Computed values

| Crystal | Case | Theory | Remark | Quadrupole coupling C_Q of ¹⁷O [MHz] |
|---|---|---|---|---|
| amorphous InGaZnO4 of low density (5.24 g/cm³) | O atom (bonded to 2 In and 2 Zn; 3.19 Å from the defect) at interstitial H (charge +1; as a hydroxyl; nearest metals In at 2.6 Å, Zn at 2.6 Å, Ga at 2.7 Å, In at 2.8 Å and Zn at 2.8 Å) | HSE06 on r²SCAN geometries | such values missed their lab check; a learned potential made the glass | 2.52 |